Calculated properties

gas-phase bond fission of HOI yielding OH + I by r2SCAN-D4//ωB97X-D3(BJ) (remark: not checked against measurements) => BDE at 0 K 1.94 eV
gas-phase bond fission of InCl₂Br yielding InCl₂ + Br by ωB97M-V//ωB97X-D3(BJ) (remark: not checked against measurements) => BDE at 0 K 3.13 eV
the gas-phase dissociation IrH(PF3)2 → Ir(PF3)2 + H by PBE0-D3(BJ)//ωB97X-D3(BJ) (remark: not checked against measurements) => BDE at 0 K 3.14 eV
the gas-phase dissociation Sr(allyl)2 → Sr(allyl) + allyl by CCSD(T)//ωB97X-D3(BJ) (remark: not checked against measurements) => BDE at 0 K 2.40 eV